1. Sc3Au2Cu (space group #123), (101) facet, film thickness 12.6 Å: PET-OMat-S (machine-learned potential) surface energy σ 1.29 J/m2
2. Mg3Sc4Al (space group #123), (110) facet, film thickness 9.9 Å: PET-MAD-S 1.6 (machine-learned potential) surface energy σ 1.20 J/m2
3. Ca2YAu3 (space group #65), (010) facet, film thickness 22.8 Å: PET-OMAD-S (machine-learned potential) surface energy σ 0.58 J/m2
4. CoPdNi5 (space group #160), (11-20) facet, film thickness 6.3 Å: vdW-DF-C09 (remark: doubtful: it includes the strain energy of another functional's geometry) surface energy σ 2.80 J/m2
5. NaBC (space group P63/mmc), (11-20) surface, 7.0 Å film: HSE06 surface energy σ 1.49 J/m2
6. Mg3SeTe2 (space group #9), (010) facet, film thickness 13.3 Å: PET-MAD-S 1.6 (machine-learned potential) surface energy σ 0.45 J/m2
7. VMo (space group #129), (101) facet, film thickness 10.9 Å: MACE-MPA-0 (machine-learned potential) surface energy σ 3.02 J/m2
8. AgPS (space group Pnma), (100) surface, 5.9 Å film: MS-B86bl (remark: doubtful: it includes the strain energy of another functional's geometry) surface energy σ 0.08 J/m2
9. V7Mo2 (space group #12), (100) facet, film thickness 9.0 Å: r²SCAN surface energy σ 3.05 J/m2
10. MgIn8 (space group #139), (001) facet, film thickness 9.8 Å: r2SCAN+SOC (remark: doubtful) surface energy σ 0.32 J/m2
11. V8Ir (space group #139), (110) facet, film thickness 12.6 Å: PET-OMat-S (machine-learned potential) surface energy σ 2.84 J/m2
12. Nb4CoAs (space group #124), (101) facet, film thickness 7.8 Å: HSE06 (remark: doubtful: it includes the strain energy of another functional's geometry) surface energy σ 2.30 J/m2
13. Cu2GeS2Te (space group #44), (100) facet, film thickness 3.9 Å: PET-OMat-S (machine-learned potential) surface energy σ 0.25 J/m2
14. TiCu2Al4 (space group R3m), (11-20) surface, 7.0 Å film: SG4 (remark: doubtful: it includes the strain energy of another functional's geometry) surface energy σ 1.46 J/m2
15. RuCuO4 (space group P21/c), (001) surface, 10.3 Å film: GGA-PBEsol surface energy σ 0.90 J/m2
16. CrN (space group #194), (11-20) facet, film thickness 4.0 Å: PET-OMat-S (machine-learned potential) surface energy σ 2.35 J/m2